Simulation summary

Stillinger-Weber (force field) predicts that Cd<sub>3</sub>HgSTe<sub>3</sub> (P3m1) (-1.5% uniaxial strain along [11-20], other dimensions held) has an energy relative to the unstrained cell of 1.695 meV/atom and a uniaxial stress, positive in tension of -1.117 GPa.

DFT (PBEsol) gives HLaS<sub>2</sub> (P2<sub>1</sub>/m) (-1% uniaxial strain along [100]) an energy relative to the unstrained cell of 0.440 meV/atom and a uniaxial stress, positive in tension of -0.655 GPa.

BEEF-vdW predicts that H3SBr (R3m) (-3% uniaxial strain along [1-100]) (remark: doubtful: it relaxed to a cell whose proportions differ from the given one's by over 8%) has an energy relative to the unstrained cell of 0.424 meV/atom and a uniaxial stress, positive in tension of -0.289 GPa.

r2SCAN meta-GGA predicts that cubic tin dioxide (Pa-3) (+1% uniaxial strain along [111], other dimensions held) has an energy relative to the unstrained cell of 1.328 meV/atom and a uniaxial stress, positive in tension of 3.810 GPa.

r²SCAN+D3(BJ)-ATM gives Cd<sub>2</sub>S<sub>3</sub>Se<sub>2</sub>Zn<sub>3</sub> (Imm2) (+2% biaxial strain in the (010) plane) an energy relative to the unstrained cell of 6.544 meV/atom and a mean in-plane stress, positive in tension of 2.288 GPa.

rev-vdW-DF2 predicts that SeTe<sub>2</sub> (R3m) (-1.2% biaxial strain in the (0001) plane) has an energy relative to the unstrained cell of 2.015 meV/atom and a mean in-plane stress, positive in tension of -0.868 GPa.

PET-OMAD-S (machine-learned potential) gives ZnGa2SiAs4 (I-42m) (+2% biaxial strain in the (100) plane) an energy relative to the unstrained cell of 5.687 meV/atom and a mean in-plane stress, positive in tension of 2.024 GPa.

DFT (PBEsol) gives BeS (beryllium sulfide) (P4<sub>2</sub>/mnm) (+4.5% biaxial strain in the (001) plane) an energy relative to the unstrained cell of 29.58 meV/atom and a mean in-plane stress, positive in tension of 7.030 GPa.

PET-MAD-S 1.6 (machine-learned potential) predicts that ferroelectric orthorhombic hafnium oxide (-4.5% uniaxial strain along [001]) has an energy relative to the unstrained cell of 25.81 meV/atom and a uniaxial stress, positive in tension of -15.72 GPa.

DFT (PBEsol) gives 4H-silver (+1% biaxial strain in the (0001) plane) (remark: doubtful) an energy relative to the unstrained cell of 1.931 meV/atom.

LAK predicts that LiCa2PSe (P4/mmm) (-1.5% biaxial strain in the (001) plane) has an energy relative to the unstrained cell of 5.765 meV/atom and a mean in-plane stress, positive in tension of -2.200 GPa.

TM gives AgBeNaSe<sub>4</sub>Si (I-4) (-2.4% uniaxial strain along [110], other dimensions held) an energy relative to the unstrained cell of 3.187 meV/atom and a uniaxial stress, positive in tension of -1.072 GPa.

PET-OMAD-S (machine-learned potential) gives Al<sub>4</sub>SrY (F-43m) (+0.5% biaxial strain in the (110) plane) an energy relative to the unstrained cell of 0.391 meV/atom and a mean in-plane stress, positive in tension of 0.631 GPa.

SevenNet-l3i5 (machine-learned potential) gives LaSc<sub>4</sub> (I4/mmm) (+2.4% uniaxial strain along [001]) an energy relative to the unstrained cell of 2.232 meV/atom and a uniaxial stress, positive in tension of 1.162 GPa.

SevenNet-0+D3(BJ) (machine-learned potential) gives SSeSi (C2/m) (-3% biaxial strain in the (001) plane) an energy relative to the unstrained cell of 7.695 meV/atom and a mean in-plane stress, positive in tension of -1.766 GPa.

PET-MAD-S 1.6+D3(BJ) (machine-learned potential) predicts that pyrite-type lead dioxide (+1.5% shear strain between [110] and [001]) has an energy relative to the unstrained cell of 0.656 meV/atom and a shear stress of 1.109 GPa.

mBEEF gives BeS<sub>2</sub>Zn (P-4m2) (+3% uniaxial strain along [001]) an energy relative to the unstrained cell of 4.084 meV/atom and a uniaxial stress, positive in tension of 2.461 GPa.

r²SCAN+D3(BJ) predicts that GePTe3 (R-3) (+1.5% biaxial strain in the (0001) plane) (remark: doubtful: it relaxed to a cell whose proportions differ from the given one's by over 8%) has an energy relative to the unstrained cell of 2.676 meV/atom and a mean in-plane stress, positive in tension of 0.879 GPa.

DFT (PBEsol) predicts that K<sub>2</sub>LiNaSSe (Pmm2) (+0.5% biaxial strain in the (100) plane) has an energy relative to the unstrained cell of 0.199 meV/atom and a mean in-plane stress, positive in tension of 0.256 GPa.

r²SCAN+D3(BJ) predicts that HfPt<sub>2</sub>Se<sub>5</sub>Te (P3m1) (-2.4% biaxial strain in the (0001) plane, other dimensions held) has an energy relative to the unstrained cell of 16.12 meV/atom and a mean in-plane stress, positive in tension of -4.751 GPa.

DFT (PBEsol) gives CsRbTeF6 (P3) (+0.5% biaxial strain in the (0001) plane) an energy relative to the unstrained cell of 0.108 meV/atom and a mean in-plane stress, positive in tension of 0.184 GPa.

rev-vdW-DF2 predicts that PtS<sub>2</sub> (platinum disulfide) (P6<sub>3</sub>mc) (+1.6% biaxial strain in the (0001) plane, other dimensions held) has an energy relative to the unstrained cell of 6.413 meV/atom and a mean in-plane stress, positive in tension of 3.567 GPa.

MACE-MPA-0 (machine-learned potential) gives Ag<sub>2</sub>AuMnS<sub>4</sub> (I-42m) (+1% biaxial strain in the (001) plane) (remark: doubtful: it relaxed to a cell whose proportions differ from the given one's by over 8%) an energy relative to the unstrained cell of 0.518 meV/atom and a mean in-plane stress, positive in tension of 0.365 GPa.

DFT (PBEsol) gives AlGa<sub>3</sub>Mg<sub>2</sub>O<sub>8</sub> (R-3m) (+4.5% shear strain between [11-20] and [1-100]) an energy relative to the unstrained cell of 6.049 meV/atom and a shear stress of 4.215 GPa.

DFT (PBEsol) gives Cu<sub>2</sub>S<sub>3</sub>SeSnZn (P1) (-1% uniaxial strain along [010]) an energy relative to the unstrained cell of 0.312 meV/atom and a uniaxial stress, positive in tension of -0.491 GPa.

EAM (force field) gives L21 AlCo<sub>2</sub>Fe (-1.5% uniaxial strain along [111]) an energy relative to the unstrained cell of 2.299 meV/atom and a uniaxial stress, positive in tension of -4.160 GPa.

PET-MAD-S 1.6 (machine-learned potential) gives cubic boron arsenide (-3% uniaxial strain along [001]) an energy relative to the unstrained cell of 8.203 meV/atom and a uniaxial stress, positive in tension of -6.415 GPa.

DFT-LDA predicts that BeS<sub>4</sub>Zn<sub>3</sub> (P-43m) (+1.6% uniaxial strain along [001]) has an energy relative to the unstrained cell of 1.055 meV/atom and a uniaxial stress, positive in tension of 1.238 GPa.

r2SCAN meta-GGA predicts that Cl<sub>6</sub>K<sub>3</sub>Sc (R-3) (+2.4% uniaxial strain along [0001], other dimensions held) has an energy relative to the unstrained cell of 1.228 meV/atom and a uniaxial stress, positive in tension of 0.536 GPa.

DFT (PBEsol) gives S<sub>2</sub>TeZn<sub>3</sub> (I-4m2) (+1.2% biaxial strain in the (001) plane) an energy relative to the unstrained cell of 1.220 meV/atom and a mean in-plane stress, positive in tension of 0.957 GPa.

DFT-LDA gives Al<sub>2</sub>N<sub>5</sub>Sc<sub>2</sub>Y (R3m) (+1.5% biaxial strain in the (0001) plane) an energy relative to the unstrained cell of 6.901 meV/atom and a mean in-plane stress, positive in tension of 7.304 GPa.

r2SCAN meta-GGA gives 3R-copper aluminum oxide (+0.5% biaxial strain in the (10-10) plane) an energy relative to the unstrained cell of 0.678 meV/atom and a mean in-plane stress, positive in tension of 2.503 GPa.